Calculated properties

crystal; system; method; remark; log10 of the reverse rate constant in s⁻¹ (250 °C); log10 of the reaction probability per collision (250 °C)
bare (10-10) face of ruthenium; "reaction Ru(EtCp)2 → C14H17Ru* + H* (by C-H scission; Ru(EtCp)2 = bis(ethylcyclopentadienyl)ruthenium) at a full inhibitor layer of aniline (bound by aniline → C6H6N* + ½ H2; 3.3 per nm²), surface cell area 0.92 nm², p = 10 Pa"; transition-state theory on r2SCAN+rVV10; "not checked against measurements; r2SCAN+rVV10's magnetism here may be an artefact; the inhibitors move aside, over an unknown barrier; with estimated vibrations"; 9.3; -15.3